Simulation summary

AuSnBi (P3m1), (11-20) surface, 8.4 Å film by PBEsol -> calculated band gap 0.0 eV
TiSbSe4, neutral Se vacancy (next to 1 Sb and 2 Ti) in a sheet, pure-element reservoirs, 36-atom supercell by r2SCAN -> formation energy 0.5 eV
TiPd4Ni3Ge4(001) slab (P-42m, No. 111), thickness t = 12.8 Å by HSE06 -> density of states within about 0.2 eV of the Fermi level 0.364 states/eV per atom, spin polarisation near the Fermi level -4.96 %, largest spin moment on one atom 0.846 μB
CrAlSe3 (Cmc2_1, No. 36), 2D sheet, number of layers: 2 by vdW-DF-cx -> magnetic moment 0.6 μB/atom
Ca5GaGe2 (I4/mcm), In substituting for Ga, 1 in 4 by rMS-RPBEl (remark: doubtful: the average over energy may be far from the value at the Fermi level itself, and can even change the other way) -> density of states within about 0.4 eV of the Fermi level 0.591 states/eV per atom
NbMoO5 (P4/nmm) by MS0 -> density of states within about 0.4 eV of the Fermi level 0.326 states/eV per atom
wolframite-type MgWO4 (P2/c), Na substituting for Mg, 1 in 4 by HSE06 (remark: doubtful: it includes the strain energy of another functional's geometry) -> substitution energy 4.8 eV
Hf3W3C4Si2 (P3m1, No. 156), neutral Hf vacancy (site 3 of 3), 48 atoms per supercell by MVS (remark: doubtful: the cells may differ in a second way, such as a distortion that only some of them made, so their differences needn't come from the stated change) -> density of states within about 0.4 eV of the Fermi level 0.363 states/eV per atom